According to transition-state theory on HSE06-D3(BJ)//r²SCAN+rVV10 with a CCSD(T) cluster correction, the etch step (*CH2)Si(CH3)3 + HCl(g) → *CH3 + SiCl(CH3)3(g) (HCl breaking the last Si-C back bond) on α-cristobalite SiO2(101) surface with 4.9 single silanols/nm² (1.63 nm² cell) (remark: r2SCAN+rVV10 missed its lab check on barriers) has a log10 of the rate of crossing the barrier in s⁻¹ (from the gas at 1 Torr, per free site, 25 °C) of -14.6, a log10 of the rate of crossing the barrier in s⁻¹ (from the gas at 1 Torr, per free site, 250 °C) of -7.4, a log10 of the rate of crossing the barrier in s⁻¹ (from the gas at 1 Torr, per free site, 600 °C) of -3.6, a log10 of the rate constant of crossing the barrier in s⁻¹ (from the adsorbed state, 25 °C) of -9.0, a log10 of the rate constant of crossing the barrier in s⁻¹ (from the adsorbed state, 250 °C) of 0.2 and a log10 of the rate constant of crossing the barrier in s⁻¹ (from the adsorbed state, 600 °C) of 5.0.